{"compound": "B4As3P", "space_group": "Pmn2_1", "system": "(120) surface", "method": "DFT (r2SCAN)", "surface energy [J/m2]": 1.40}